Simulation summary

Formula & Space group & Functional & Result \\
\hline
Gd4N2SeS2 & C2/m & r2SCAN & Bader partial charge averaged over Gd sites 1.89 e; Bader partial charge averaged over N sites -1.74 e; Bader partial charge averaged over Se sites -1.31 e; Bader partial charge averaged over S sites -1.39 e \\
BaAgAl2Sn & I4mm, no. 107 & r2SCAN & plasma frequency 3.91 eV; RMS Fermi velocity 7.27 ×10⁵ m/s; electrical resistivity times electron MFP 25.3 ×10⁻¹⁶ Ω m²; ħω_p,min 1.64 eV; largest intraband plasma frequency 4.65 eV; ρ × λ (best axis) 18.1 ×10⁻¹⁶ Ω m² \\